{"compound": "GaCuSeS", "space_group": "I212121, #24", "method": "r2SCAN+rVV10", "magnetization M [μB/atom]": 0.00}
{"compound": "CdCa3S4", "space_group": "P-43m, #215", "method": "r²SCAN", "G-modulus [GPa]": 8, "Young's modulus of elasticity [GPa]": 23}
{"compound": "Co4K10O9", "space_group": "P1, #1", "method": "r2SCAN+U", "G-modulus [GPa]": 12, "Young's modulus of elasticity [GPa]": 33}
{"compound": "AlHf4C2", "space_group": "P63/mmc, #194", "method": "r²SCAN", "width of the energy window where the principal components of Re ε differ in sign [eV]": 0.00, "chroma √(a*² + b*²)": 12, "CIELAB lightness": 74, "red–green coordinate a*": 2, "CIELAB yellow-blue coordinate b*": 12, "minimum plasma energy over polarizations [eV]": 1.88}
{"compound": "Hf8ON2", "space_group": "C2/m", "system": "(111) surface", "method": "r²SCAN", "work function φ [eV]": 3.32}
{"compound": "anticotunnite rubidium sulfide", "method": "AMSET (on r2SCAN's bands)", "μ_e in the photodiode [cm² V⁻¹ s⁻¹]": 25.8, "hole mobility in the photodiode [cm² V⁻¹ s⁻¹]": 1.0}
{"compound": "Zr2AsTe2", "space_group": "R-3m, #166", "method": "r2SCAN+D4", "G-modulus [GPa]": 26, "Young's modulus of elasticity [GPa]": 63}
{"compound": "Ag2Ba2Se3", "space_group": "C2/m, #12", "method": "a photodiode's simulation (drift-diffusion, with HSE06's gap and carriers and r2SCAN+rVV10's spectrum)", "remark": "for evenly absorbed light, since the calculation absorbs none", "bandwidth (BW) as a photodiode [GHz]": 1.952, "saturation current density J_sat [A/cm²]": 501.4}
{"compound": "Ba4SI3", "space_group": "R-3m", "method": "r2SCAN+rVV10", "ΔR between polarizations at 1550 nm [points]": 0}
{"compound": "zinc-blende CdTe", "space_group": "F-43m", "experiment": "formation enthalpy -103 kJ/mol (298 K)", "method": "B3LYP", "heat of formation [eV/atom]": -0.65}
{"compound": "AlB", "space_group": "R-3m, #166", "method": "r²SCAN", "heat of formation [eV/atom]": 0.00}
{"compound": "Al2GaNi5", "space_group": "Cmmm, #65", "method": "r²SCAN", "ρ_calc [g/cm³]": 7.57, "decomposition energy ΔE_d (compound minus competing phases) [meV per atom]": -5, "Fermi-level density of states [per eV per atom]": 0.49}
{"compound": "Cr4SiSe8", "space_group": "F-43m, #216", "method": "r²SCAN", "remark": "without scattering by spins", "aa component of the lattice thermal conductivity tensor at 300 K (BTE with r2SCAN force constants) [W m-1 K-1]": 7.69, "lattice thermal cond. κ_latt ∥ b (T = 300 K, r2SCAN, Boltzmann eq.) [W m-1 K-1]": 7.69, "r2SCAN BTE lattice thermal conductivity along c at 300 K [W m-1 K-1]": 7.69, "κ_L (avg., isotopically pure, 300 K, r2SCAN-BTE) [W m-1 K-1]": 7.83, "maximum directional lattice thermal conductivity at 300 K from the Boltzmann transport equation with r2SCAN [W m-1 K-1]": 7.69}
{"compound": "InMg2CuSe4", "space_group": "Cm, #8", "system": "temperature: 300", "method": "Boltzmann equation in the hybrid HSE06", "orientationally averaged κ_ph at T = 300 K from the BTE with HSE06 force constants [W m-1 K-1]": 2.95, "LTC in the most thermally resistive direction at 300 K from the phonon Boltzmann equation at the HSE06 level [W m-1 K-1]": 2.37, "κ_L anisotropy (max/min) at 300 K from the HSE06 phonon BTE": 1.47, "average phonon linewidth-to-frequency ratio at 300 K from the Boltzmann transport equation with HSE06 [%]": 3.20, "relative coherence contribution to the lattice thermal conductivity at 300 K (BTE, HSE06) [%]": 4.00}
{"compound": "pyrite-type rhodium diselenide", "method": "isotropic Eliashberg theory in r2SCAN", "r2SCAN-based isotropic Migdal–Eliashberg critical temperature corrected for spin-orbit interaction where applicable [K]": 9.6}
{"compound": "Y5Se5S2", "space_group": "C2/m", "method": "r2SCAN+rVV10", "magnetization M [μB/atom]": 0.00}
{"compound": "Sn3O4", "space_group": "P21/c", "method": "r2SCAN+rVV10", "aa component of the lattice thermal conductivity tensor at 300 K (BTE with r2SCAN force constants) [W m-1 K-1]": 2.82, "lattice thermal cond. κ_latt ∥ b (T = 300 K, r2SCAN, Boltzmann eq.) [W m-1 K-1]": 10.02, "r2SCAN BTE lattice thermal conductivity along c at 300 K [W m-1 K-1]": 13.15, "thermal-conductivity-weighted median phonon mean free path at 300 K from r2SCAN BTE calculations [nm]": 84.3, "κ_L (avg., isotopically pure, 300 K, r2SCAN-BTE) [W m-1 K-1]": 8.83, "relative weight of four-phonon processes in the scattering of heat-conducting phonons at 300 K (r2SCAN Boltzmann transport) [%]": 4.8}
{"compound": "Cu2GeTe2Se", "space_group": "Cmc21, #36", "method": "Boltzmann equation in r2SCAN", "remark": "without scattering by electrons", "r2SCAN Boltzmann-transport lattice thermal conductivity anisotropy (highest/lowest direction) at 300 K": 1.19, "worst-direction phonon thermal conductivity k_ph at 300 K (Boltzmann transport, r2SCAN) [W m-1 K-1]": 4.50, "isotropic average of the lattice thermal conductivity tensor at 300 K (Boltzmann transport, r2SCAN meta-GGA) [W m-1 K-1]": 4.85}
{"compound": "Zn2CaGe2", "space_group": "I4/mmm, #139", "method": "r²SCAN", "magnetization M [μB/atom]": 0.00}
{"compound": "Ga2MgSe2S2", "space_group": "R-3m, #166", "method": "a learned potential, harmonic, on a structure that the potential relaxed and DFT didn't", "lowest zone-center optical phonon frequency (MLIP, imaginary shown as negative) [1/cm]": 38, "maximum phonon frequency at Γ from a machine-learned interatomic potential (no NAC) [1/cm]": 469, "lowest phonon frequency at cell-doubling wavevectors from a machine-learning potential (negative if imaginary) [1/cm]": 17, "wavenumber of the largest imaginary mode from a machine-learned force field (written as negative, 0 if absent) [1/cm]": 0, "upper limit of the phonon spectrum predicted by an ML potential [1/cm]": 475, "MLIP-predicted mean phonon wavenumber [1/cm]": 205}
{"compound": "TlFeMo2O8", "space_group": "P-3m1", "method": "HSE06", "remark": "the magnetic order is undecided", "largest atom-resolved magnetic moment [μB]": 4.09, "saturation magnetisation μ_0M_s [T]": 0.00, "energy of the lowest non-ferromagnetic order relative to the ferromagnetic state [meV per magnetic atom]": 0.0}
{"compound": "A15 IrNb3", "method": "Eliashberg theory (on r2SCAN's linear response, with PBEsol's spin-orbit correction)", "r2SCAN superconducting coherence length in the clean limit, including any spin-orbit correction [nm]": 175, "r2SCAN λ⟨ω²⟩ with spin-orbit correction where applied [meV²]": 223, "Allen-Dynes logarithmic average frequency ω_ln (r2SCAN, any SOC correction included) [meV]": 18.7}
{"compound": "SnAlAgSe4", "space_group": "I-4, #82", "method": "HSE06 with spin-orbit coupling where it matters, over all directions", "average electron effective mass [m_e]": 0.22}
{"compound": "Rb2Se5", "space_group": "P212121", "method": "r2SCAN+rVV10", "maximum acousto-optic figure of merit M_2 for longitudinal waves [10⁻¹⁵ s³/kg]": 920.95, "maximum Brillouin figure of merit n⁷p²/(ρv) [10⁻⁹ m² s/kg]": 5761, "orientation-averaged dn/dp [10⁻³ per GPa]": 142.93, "maximum stress-optic coefficient [per TPa]": 163.6}